{"formula": "Mn substituting for Ir at the coincidence interface of IrAl(110) with Ta-terminated WC-type TaN(0001)", "case": "one solute atom per 1.14 nm², matched at 9:16 surface cells, rotated by 5.9°, TaN strained by -0.4% and -4.2%", "xc": "RPBE", "remark": "not checked against measurements; an idealized interface, with no sites tried inside the TaN", "segregation energy at the most stable site, relative to a substitutional site in bulk IrAl (negative = favorable segregation) [eV]": 0.58}
{"formula": "Mg_Al at the Σ5 (310)[001] STGB of CsCl-type IrAl", "case": "solute coverage of one atom per 0.85 nm²", "xc": "r2SCAN", "remark": "not checked against measurements", "segregation energy at the most stable site, relative to a substitutional site in bulk IrAl (negative = favorable segregation) [eV]": 0.04}